First-principles data

DFT (r2SCAN) gives Zn$_{6}$ScLa$_{5}$ [Immm] a mean Bader basin volume V$_{Bader}$ of La of 25.4 Å³, a mean Bader basin volume V$_{Bader}$ of Sc of 13.6 Å³ and a mean Bader basin volume V$_{Bader}$ of Zn of 26.3 Å³. r2SCAN+rVV10 gives Y$_{2}$LiTe$_{3}$ [Immm] an interband contribution to ε$_{2}$ at 3 eV of 5.3 and an interband contribution to ε$_{2}$ at 5 eV of 8.6. r2SCAN shifted to the HSE06 gap predicts that AgFrF$_{6}$ [R$\bar{3}$m] has a long-wavelength limit of the optical refractive index n$_{∞}$ of 1.80, an ε$_{∞}$ of 3.25, a n(589 nm) of 1.88, a long-wavelength Δn of 0.042, a birefringence at 589 nm of 0.056 and a ν$_{d}$ of 13. DFT (r2SCAN) predicts that Zn$_{3}$HfMg [Cmcm] has an interband contribution to ε$_{2}$ at 3 eV of 14 and an interband contribution to ε$_{2}$ at 5 eV of 7.1. DFT (r2SCAN) gives Sn$_{3}$InPt$_{4}$Sr$_{2}$ [P$\bar{4}$m2] an electric field gradient V$_{zz}$ at Sr of 1.26 ×10²¹ V/m², an electric field gradient asymmetry η at the strontium nucleus of 0.15, a magnitude of C$_{Q}$(Sr) of 9.31 MHz, a highest ν$_{NQR}$(Sr) of 1.55 MHz, an electric field gradient V$_{zz}$ at In of -1.89 ×10²¹ V/m² and an electric field gradient asymmetry η at the indium nucleus of 0.00. r2SCAN+rVV10 gives ReCsO$_{2}$F$_{4}$ [P$\bar{4}$2$_{1}$m] a magnitude of C$_{Q}$(Re) of 1349 MHz, a highest ν$_{NQR}$(Re) of 380 MHz, an electric field gradient V$_{zz}$ at O of 7.57 ×10²¹ V/m², an electric field gradient asymmetry η at the oxygen nucleus of 0.30, a magnitude of C$_{Q}$(O) of 4.69 MHz and a highest ν$_{NQR}$(O) of 1.38 MHz. DFT (r2SCAN) predicts that TlLa$_{3}$C [Pm$\bar{3}$m] has a nearest-neighbour La–C distance of 2.62 Å and a nearest-neighbour La–Tl distance of 3.71 Å. r2SCAN shifted to the HSE06 gap gives MgSrB$_{12}$ [P4/mmm] a refractive index perpendicular to the c axis at 589 nm of 3.06 and an index of refraction for c-polarized light (589 nm) of 3.05.